Simulation summary

Cu1 Sc1 Te2 (P3m1) was studied in r²SCAN, where its static dielectric constant equals 22.8.
Within r²SCAN, ordered Ba0.5Sr0.5O (R-3m) is found to have a static dielectric constant of 28.7.
LiCuF4 (I4/mcm) was studied in r2SCAN+rVV10, where its static dielectric constant equals 11.7.
Within GGA-PBEsol, Na3BO3 (sodium orthoborate) (P21/c) is found to have a static dielectric constant of 7.7.
Cs2Pt (P63/mmc) was studied in r²SCAN, where its static dielectric constant equals 25.8.
Al2 O6 W1 (P-31m) was studied in r²SCAN, where its static dielectric constant equals 24.3.
BiAsO4 (P21/m) was studied in r2SCAN+D4, where its static dielectric constant equals 22.0.
Experiment gives Al1 Na1 O4 Si1 (nepheline, P63) a static permittivity of 6.2 (at 50 Hz). Al1 Na1 O4 Si1 (Pc) was studied in r2SCAN+rVV10, where its static dielectric constant equals 4.9.
Within r²SCAN, H3 Na3 O2 (Cm) is found to have a static dielectric constant of 10.6.
Within r²SCAN, LiMgBO3 (P63/m) is found to have a static dielectric constant of 7.6.
In the lab, BaHo0.5Ta0.5O3 (alloy, Fm-3m) shows a static permittivity of 34 (ceramic, microwave frequency). Within r²SCAN, tetragonal double perovskite barium holmium tantalate is found to have a static dielectric constant of 36.2.
AgScS2 (Fd-3m) was studied in r²SCAN, where its static dielectric constant equals 29.6.
Within r²SCAN, F6 Lu1 Na3 (P21/c) is found to have a static dielectric constant of 7.0.
Na2 O3 Ti1 (C2/m) was studied in HSE, where its static dielectric constant equals 40.6.
Within r²SCAN, RbBiF6 (P42/m) is found to have a static dielectric constant of 6.6.
Cd(IO3)2 (cadmium iodate) (P21) was studied in r²SCAN, where its static dielectric constant equals 7.5.
Within r²SCAN, In1 Ir1 Li1 V1 (F-43m) is found to have a static dielectric constant of 57.9.
P4 Pd1 S5 (P42/mnm) was studied in r2SCAN+rVV10, where its static dielectric constant equals 8.0.
Within r²SCAN, Bi1 Rb1 S2 (R-3m) is found to have a static dielectric constant of 50.2.
Within HSE, F1 Mg2 N1 (I41/amd) is found to have a static dielectric constant of 10.3.
Within r2SCAN+rVV10, Br1 I2 Rb1 (Pnma) is found to have a static dielectric constant of 8.3.
In experiments on Hf0.5Zr0.5O2 (alloy, Pca21), the static permittivity is 36 (10 nm film, 1 kHz, zero bias, oxygen-rich (10 s ozone dose), ferroelectric, small-signal capacitance). Within r²SCAN, ordered Hf0.5Zr0.5O2 (P21/c) is found to have a static dielectric constant of 22.5.
Within HSE, Cl1 Cs1 F2 (R-3m) is found to have a static dielectric constant of 8.6.
Zn2PI (I-42d) was studied in r2SCAN+rVV10, where its static dielectric constant equals 11.7.